According to rev-vdW-DF2, the reaction CH3C(CH)NH2* → CH2C(CH)NH2* + H* on Al/Cu-terminated θ-CuAl2(101) (remark: not checked against measurements; the surface itself rearranges) has a reaction energy with each species adsorbed separately of 0.40 eV.

At the r2SCAN+rVV10//rev-vdW-DF2 level, the elementary step cyclo[CH2CH2CH2CHCHCH]* → 1,3-CHD* + H* over Rh(100) (chd: 1,3-cyclohexadiene) (remark: not checked against measurements) shows a reaction energy with each species adsorbed separately of -0.48 eV.

At the rev-vdW-DF2 level, the elementary step Ru(CH3)Cl(CO)3* → RuCl(CO)3* + CH3* on RuAl(110) with mixed Al/Ru termination (remark: this method puts whole depositions too far uphill) shows a reaction energy with each species adsorbed separately of -0.10 eV.